Calculated properties

According to MS1, Sc5PtAg4 in P4/mmm has a formation energy per atom of -0.58 eV/atom.
At the BLYP level, ScCs2Cl5 in P4/mmm shows a formation energy per atom of -2.23 eV/atom.
At the PBEsol level, BiTl3 in P63/mmc shows a formation energy per atom of 0.05 eV/atom.
According to BLYP, PbNi7 in P-6m2 (remark: doubtful: it includes the strain energy of another functional's geometry) has a formation energy per atom of 0.30 eV/atom.
According to mBEEF, InTi4CN2 in P-6m2 has a formation energy per atom of -1.20 eV/atom.
According to PBEsol, Ti2Ba3O7 in Imm2 has a formation energy per atom of -3.15 eV/atom.
According to PET-OMAD-S (machine-learned potential), Ta4Zr3W in P4/mmm has a formation energy per atom of 0.10 eV/atom.
At the SCAN level, AlCu2Nb in Fm-3m (remark: doubtful: it includes the strain energy of another functional's geometry) shows a formation energy per atom of -0.14 eV/atom.
At the HSE06 level, CoRu3TaTi3 in P4mm (remark: doubtful: it includes the strain energy of another functional's geometry) shows a formation energy per atom of -0.82 eV/atom.
At the PET-MAD-S 1.6 (machine-learned potential) level, Zn2Cu2Mg3P4 in P-3m1 shows a formation energy per atom of -0.47 eV/atom.
At the HSE06 level, ReRb2CsO4 in I-4 shows a formation energy per atom of -1.59 eV/atom.
According to rVV10, C6H8N2O4S in P21/m has a formation energy per atom of -0.52 eV/atom.
At the TPSS level, Ba2Pt2Au2BiAsP2 in P4mm (remark: doubtful: it includes the strain energy of another functional's geometry) shows a formation energy per atom of -0.69 eV/atom.
At the HSE06 level, NiCo in C2/m (remark: doubtful: it includes the strain energy of another functional's geometry) shows a formation energy per atom of -0.07 eV/atom.
According to r²SCAN, ZrCaP2O8 in C2/m has a formation energy per atom of -3.08 eV/atom.
At the r²SCAN level, La4AlSbSe2 in P2/m shows a formation energy per atom of -1.54 eV/atom.
At the MS-B86bl level, Al3Zn2PdY3 in P-62m shows a formation energy per atom of -0.66 eV/atom.
According to PBEsol, ordered CaZn3Si0.5Ge0.5 in Amm2 has a formation energy per atom of -0.34 eV/atom.
At the PET-OMAD-S (machine-learned potential) level, Sn2BaTe3 in P-3m1 (P3m1-type order, 33% pairs of dissimilar atoms) shows a formation energy per atom of -0.73 eV/atom.
At the PET-OMat-S (machine-learned potential) level, Pb2H2Cl4 in P21/c (remark: doubtful: it includes the strain energy of another functional's geometry) shows a formation energy per atom of -0.67 eV/atom.
At the PBEsol level, BeZnSi2P4 in Ama2 shows a formation energy per atom of -0.27 eV/atom.
According to LAK, ordered Ga0.5Al0.5N in Cm (remark: doubtful: it includes the strain energy of another functional's geometry) has a formation energy per atom of -1.14 eV/atom.
According to PET-OMAD-S (machine-learned potential), In7PdBa2 in P-4m2 has a formation energy per atom of -0.42 eV/atom.
At the r2SCAN+rVV10 level, Pd6Ti2HfMg3 in Cmmm (remark: doubtful: it includes the strain energy of another functional's geometry) shows a formation energy per atom of -0.65 eV/atom.
According to PBEsol, Pb8Te3SeH8 in C2/m has a formation energy per atom of 0.08 eV/atom.
According to r²SCAN, Ga7P2AsSb4 in R3m has a formation energy per atom of -0.27 eV/atom.
At the r²SCAN level, CuNiLaSi2 in P4/nmm shows a formation energy per atom of -0.71 eV/atom.
At the HSE06 level, monoclinic Cu2GeS3 in Cc (remark: doubtful: it includes the strain energy of another functional's geometry) shows a formation energy per atom of -0.43 eV/atom. In experiments on Cu2GeS3 (Cc), the formation enthalpy is -213.7 kJ/mol (298 K, EMF).
According to r²SCAN, Al3In3PSb5 in Pmm2 (remark: doubtful: it includes the strain energy of another functional's geometry) has a formation energy per atom of 0.08 eV/atom.
According to HSE06, PbFBr in Cmcm (started as P21/m) (remark: doubtful: it includes the strain energy of another functional's geometry) has a formation energy per atom of -1.72 eV/atom.
According to LDA, CoVGe in P-43m (remark: doubtful: it includes the strain energy of another functional's geometry) has a formation energy per atom of -0.17 eV/atom.
According to PET-OMat-S (machine-learned potential), NiIn4 in Im-3m has a formation energy per atom of -0.01 eV/atom.